Simulation summary

r2SCAN meta-GGA predicts that the 99Ru Mössbauer spectrum of cubic CoRuAlGe in F-43m has a Ru Mössbauer isomer shift with respect to ruthenium metal of -0.43 mm/s, a Ru Mössbauer quadrupole coupling constant e²qQ of 0.03 mm/s, an EFG tensor eigenvalue Vzz for Ru of 0.42 ×10²¹ V/m² and an EFG asymmetry parameter η at the Ru site of 0.00.
r2SCAN meta-GGA predicts that tetragonal LaCeCu2O2Se2 in P4mm has an E_f of -2.19 eV/atom.
r2SCAN meta-GGA predicts that triclinic Gd3AuO6 in P-1 has an average atomic basin volume of gadolinium from Bader analysis of 14.4 Å3, an average atomic basin volume of gold from Bader analysis of 17.8 Å3 and an average atomic basin volume of oxygen from Bader analysis of 13.3 Å3.
r2SCAN+rVV10 predicts that monoclinic BaSn2Bi in Cm (remark: metallic, and in good metals electrons carry most of the heat) has a Pugh's ratio B/G of 2.14, a longitudinal sound velocity of 2.71 km/s, a transverse wave speed cT of 1.46 km/s, a mean sound speed of 1.63 km/s, a Debye temperature θD of 152 K and a glass limit of κ_lat of 0.31 W/mK.
r2SCAN shifted to the HSE06 gap gives orthorhombic BeInF3 in Pnma a long-wavelength refractive index of 1.86, a high-frequency dielectric constant of 3.47, a n(589 nm) of 1.97, a Δn (long-wavelength limit) of 0.256, a birefringence value (Δn) at λ = 589 nm of 0.381 and a νd of 9.6.
r2SCAN meta-GGA predicts that InTi4N3 in P63/mmc has a lightness (L*) of 83, a colour parameter a* of 0.00, a b* value of 10 and a colour coordinate C* (CIELAB) of 10.
r2SCAN+U predicts that monoclinic BiCrF5 in C2/c has a mean combined spin moment of each Cr atom and the polarization it induces of 4 μ_B.
r2SCAN meta-GGA predicts that orthorhombic Ag2InF5 in Cmcm has an energy above the convex hull of 59 meV/atom, a cohesive energy per atom of 3.52 eV/atom and a mass per unit volume of 5.11 g/cm³.
r2SCAN meta-GGA predicts that TiMo in Cmmm has a mean Bader charge on titanium atoms of 0.92 e and a mean Bader charge on molybdenum atoms of -0.92 e.
r2SCAN meta-GGA gives NiIrPt2 in Cmmm a free-carrier plasma frequency of 7.42 eV, an RMS Fermi velocity of 6.38 ×10⁵ m/s, a bulk resistivity × electron mean free path of 6.04 ×10⁻¹⁶ Ω m², a ħω_p,min of 6.83 eV, a maximum Drude plasma frequency of 8.12 eV and a best-axis ρλ of 5.28 ×10⁻¹⁶ Ω m².
r2SCAN+rVV10 predicts that tetragonal La4ThP5 in I4/m has a ρλ product along the least favorable axis of 37.2 ×10⁻¹⁶ Ω m².
r2SCAN meta-GGA gives Sc3Zn3Ga2 in Cmcm an average atomic basin volume of scandium from Bader analysis of 12.5 Å3, an average atomic basin volume of zinc from Bader analysis of 20.7 Å3 and an average atomic basin volume of gallium from Bader analysis of 22.1 Å3.
r2SCAN+U predicts that rhombohedral Pu7AsBr12 in R-3 has an EFG tensor eigenvalue Vzz for As of 0.17 ×10²¹ V/m², an EFG asymmetry parameter η at the As site of 0.00, an As quadrupolar coupling magnitude of 1.26 MHz and a highest-frequency As NQR line of 0.631 MHz.
r2SCAN + SOC gives monoclinic Ca4SnSe5 in C2/m a spin splitting ΔEVB of 0.00 meV, a valence-band spin-splitting strength αv of 0.00 eV Å, a CB spin splitting of 0.00 meV and a coefficient α of the linear-in-k spin splitting in the conduction band of 0.00 eV Å.
r2SCAN meta-GGA predicts that cubic Ca3Ir3Si8 in F-43m has a net spin moment of 0.03 Bohr magnetons per atom.
r2SCAN+U gives cubic Be3Mn4Si3O12S in P-43n a Mn 3d orbital occupancy per atom of 5.2, a DOS-weighted average of E − E_VBM over occupied Mn 3d states of -2.05 eV, a Si 3p orbital occupancy per atom of 0.9, a DOS-weighted average of E − E_VBM over occupied Si 3p states of -5.06 eV, an O 2p orbital occupancy per atom of 5.2 and a DOS-weighted average of E − E_VBM over occupied O 2p states of -3.61 eV.
r2SCAN+rVV10 gives hexagonal Na3Sr3Bi2P in P-62m a CBM effective mass of 0.14 m_e.
r2SCAN meta-GGA gives Li5SnAs3 in C2/c a reflectance (λ = 450 nm) of 26 %, a reflectance (λ = 550 nm) of 27 %, a reflectance (λ = 633 nm) of 29 % and a reflectance (λ = 650 nm) of 29 %.
r2SCAN meta-GGA predicts that orthorhombic TlPu2F7 in Cmmm has a shortest Pu–F distance of 2.28 angstrom and a shortest Tl–F distance of 3.16 angstrom.
r2SCAN shifted to the HSE06 gap predicts that monoclinic SrBiCuOSe2 in P21/m has a computed absorption onset relative to the band gap of 0.10 eV, an absorption threshold for vertical transitions at α = 10 μm⁻¹ of 2.21 eV, an optical absorption coefficient for vertical transitions at a wavelength of 589 nm of 8.3 per μm and a theoretical maximum power conversion efficiency of a 0.5 μm thick solar cell from direct absorption of 21.4 %.
r2SCAN meta-GGA predicts that triclinic V3WAl in P-1 has a DOS at EF with SOC of 0.81 per eV per atom and a cohesive energy Ec including the spin-orbit interaction of 5.14 eV/atom.
r2SCAN meta-GGA predicts that cubic HfNiIrGa in F-43m has a C11 of 227 GPa, a C12 of 189 GPa and a C44 of 87.3 GPa.
r2SCAN meta-GGA gives hexagonal LaPd2Bi in P63/mmc a computed E_gap with SO coupling of 0.00 eV.
r2SCAN+U+rVV10 predicts that MnCl2 in P-3m1 has an energy above the convex hull of 0.0 meV/atom and a mass per unit volume of 3.05 g/cm³. Experiment gives MnCl2 (scacchite, R-3m) a density of 2.977 g/cm³ (298 K, specific gravity).